crystal  case  theory  remark  initial-state chemical shift of the O 1s binding energy from its mean in the defect-free film [eV]  initial-state O 1s core-level binding energy shift relative to the same atom in the defect-free structure [eV]
amorphous InGaZnO4  O atom (bonded to 1 In, 1 Ga and 2 Zn; 3.22 Å from the defect) at an O vacancy (charge +2; the missing O was bonded to 1 In, 1 Ga and 1 Zn; nearest metals In at 2.1 Å, Zn at 2.2 Å, Ga at 2.4 Å, Zn at 2.9 Å and Zn at 3.0 Å)  r2SCAN  not checked against measurements; a learned potential made the glass; without the cell's charged background, about 0.2 eV higher per unit of positive charge; with the core hole its sign may differ  -0.13  0.08